Computed values

HSE06 on r²SCAN geometries gives an O atom (bonded to 2 Ga and 1 Zn at 1.86 to 1.94 Å) in amorphous InGaZnO4 cooled from the melt at 270 K/ps (defect-free, quenched sample 2) (remark: such values missed their lab check; a learned potential made the glass) a quadrupole coupling C_Q of ¹⁷O of 5.56 MHz. HSE06 on r²SCAN geometries gives an O atom (bonded to 1 In and 2 Ga at 1.82 to 2.09 Å) in amorphous indium gallium zinc oxide with an atomic ratio of In:Ga:Zn = 1:3:2 (defect-free, quenched sample 2) (remark: such values missed their lab check; a learned potential made the glass) a quadrupole coupling C_Q of ¹⁷O of 4.75 MHz. LAK on r²SCAN geometries predicts that an O atom (bonded to 3 Ga; 2.96 Å from the defect) at an O vacancy (charge 0; the missing O was bonded to 3 Ga; nearest metals Ga at 1.5 Å, Ga at 1.7 Å, Ga at 2.0 Å, Ga at 2.8 Å and Ga at 3.1 Å) in amorphous Ga2O3 (a-Ga2O3) (remark: such values missed their lab check; a learned potential made the glass) has a quadrupole coupling C_Q of ¹⁷O of 4.91 MHz. DFT (r2SCAN) predicts that an O atom (bonded to 1 In, 2 Ga and 1 Zn; 2.77 Å from the defect) at interstitial H (charge +1; as a hydroxyl; nearest metals In at 2.7 Å, Ga at 2.7 Å, In at 2.8 Å, In at 2.8 Å and Ga at 3.2 Å) in amorphous indium gallium zinc oxide with an atomic ratio of In:Ga:Zn = 4:2:3 (remark: such values missed their lab check; a learned potential made the glass) has a quadrupole coupling C_Q of ¹⁷O of 3.57 MHz and a field-gradient asymmetry η of 0.71. r²SCAN with semicore states gives an O atom (bonded to 1 In and 2 Ga at 1.84 to 2.12 Å) in amorphous In-Ga oxide (In:Ga = 1:1) (defect-free, quenched sample 1) (remark: such values missed their lab check; a learned potential made the glass) a quadrupole coupling C_Q of ¹⁷O of 3.70 MHz. HSE06 on r²SCAN geometries gives an O atom (bonded to 1 In, 1 Ga and 2 Zn; 3.56 Å from the defect) at an O vacancy (charge +2; the missing O was bonded to 2 Ga and 1 Zn; nearest metals Ga at 1.8 Å, Zn at 2.0 Å, Ga at 2.7 Å, Zn at 3.0 Å and Zn at 3.5 Å) in amorphous In-Ga-Zn oxide (In:Ga:Zn = 1:3:6) (remark: such values missed their lab check; a learned potential made the glass; includes a lasting rearrangement of the glass) a quadrupole coupling C_Q of ¹⁷O of 2.64 MHz. DFT (r2SCAN) predicts that an O atom (bonded to 2 In, 1 Ga and 1 Zn; 3.07 Å from the defect) at interstitial H (charge -1; as H on metal; nearest metals In at 1.8 Å, In at 1.9 Å, Ga at 2.8 Å, In at 3.4 Å and Ga at 3.5 Å) in amorphous In-Ga-Zn oxide (In:Ga:Zn = 2:1:1) (remark: such values missed their lab check; a learned potential made the glass; usually not the lowest form at this charge) has a quadrupole coupling C_Q of ¹⁷O of 2.63 MHz and a field-gradient asymmetry η of 0.44. LAK on r²SCAN geometries predicts that an O atom (bonded to 4 Zn at 1.94 to 1.97 Å) in amorphous In-Zn oxide (In:Zn = 1:1) (defect-free, quenched sample 1) (remark: such values missed their lab check; a learned potential made the glass) has a quadrupole coupling C_Q of ¹⁷O of 1.91 MHz.